When a neutral Ag-on-Cd antisite in KAgCdS2 (space group P2/c) (30-atom cell, from the pure elements) is calculated with DFT (LDA) (remark: doubtful: it includes the strain energy of another functional's geometry), the formation energy is 1.5 eV.
When Sc$_4$Ir$_3$ (space group R$\bar{3}$m) is calculated with DFT (PBEsol), the bulk modulus is 139 GPa.
When an isolated sheet of TaMoS$_3$Se (space group Pmc2$_1$) (1 layer thick) is calculated with DFT (r2SCAN) (remark: doubtful), the work function is 6.1 eV.
When an As atom occupying a Bi lattice site in Pd$_3$Bi$_3$Sb (space group R$\bar{3}$) (1 in every 12 substituted) is calculated with hybrid DFT (HSE06) (remark: doubtful: it includes the strain energy of another functional's geometry), the substitution energy is 0.3 eV.
When Hf$_5$Zn (space group P4/mmm) is calculated with HSE03, the density of states within about 0.2 eV of the Fermi level is 0.933 states/eV per atom.
When neutral antisite Bi on the Y sublattice in Y$_4$Bi$_3$ (space group I$\bar{4}$3d) (Y-rich case, periodic cell with 28 atoms) is calculated with DFT (PBEsol), the formation energy is 3.5 eV.
When SrCa$_5$Ni$_3$Si$_9$ (space group Amm2) is calculated with DFT (r2SCAN), the density is 3.296 g/cm³, the mean distance to the nearest neighbour is 2.593 Å, the lattice constant a is 3.775 Å, the lattice constant b is 18.21 Å, the lattice constant c is 10.51 Å and the mean distance from Ca to its 9 nearest neighbours is 3.224 Å.
When V$_2$W(10$\bar{1}$0) surface (space group P$\bar{3}$m1) (slab thickness = 3.7 Å) is calculated with DFT (PBEsol), the surface energy is 3.1 J/m².